Simulation summary

## monoclinic HfO2 (space group P21/c), Zr on Hf's site next to interstitial Cu, charge 0, spin 1/2, about C1 symmetry, nucleus: Zr with 7 O at 2.10 to 2.32 Å and 1 Cu at 2.55 Å, part of the defect and with the most spin
PBEsol on HSE06 geometries results
remark: hardly checked against measurements for such a metal; this charge is never the stable one; the orbital term is left out, and may be large; the isotropic part lacks core polarization
⁹¹Zr anisotropic hyperfine coupling constant b (A∥ = a + 2b): -12.0 MHz

## baddeleyite (ZrO2), Co substitutional on Zr, charge -2, spin 3/2, about C1 symmetry, nucleus: Zr with 7 O at 1.97 to 2.34 Å, 3.85 Å from the atom with the most spin
DD-PBE0 on HSE06 geometries results
remark: hardly checked against measurements for such a metal; the isotropic part lacks core polarization
⁹¹Zr anisotropic hyperfine coupling constant b (A∥ = a + 2b): -0.26 MHz